Simulation summary

rVV10 predicts that Ga4 S2 Se1 Te1 in P3m1, no. 156 has a c33 of 37.78 GPa, a c44 of 9.85 GPa and a ν_VRH of 0.261. PBEsol gives indium gallium aluminum oxide (In2GaAlO6) in P-6m2, no. 187 a c33 of 298.2 GPa, a c44 of 101.9 GPa, a ν_VRH of 0.310, a polycrystalline longitudinal sound velocity of 6.972 km/s, a shear sound speed (polycrystalline) of 3.657 km/s and an elastic Debye temperature θ_D of 543.3 K.